Calculated properties

- Li4Sc2O5 (space group R3m): hybrid DFT (HSE06) calculated band gap 4.54 eV
- AlTi2O5 (space group Cmcm, no. 63): hybrid DFT (HSE06) calculated band gap 0.37 eV
- NbTe2 (space group P6_3/mmc, no. 194): r²SCAN+D4 calculated band gap 0.00 eV [measured: NbTe2 (phase not stated): band gap = 0 eV (metallic, no gap)]
- K3VSe4 (space group I-42m, no. 121): r²SCAN+rVV10 calculated band gap 1.63 eV
- AgHgSbSe2 (space group P2_1/m, no. 11): hybrid DFT (HSE06) calculated band gap 0.42 eV
- ordered Sr0.2Ca0.8O (space group C2/m, no. 12): DD-r²SCANH with spin-orbit coupling calculated band gap 6.55 eV
- ordered Mg0.125Cd0.875AlSbTe (space group P1, no. 1): HSEsol calculated band gap 1.88 eV
- Ag8In8Te7Se8Br (space group C2, no. 5): HSEsol calculated band gap 0.00 eV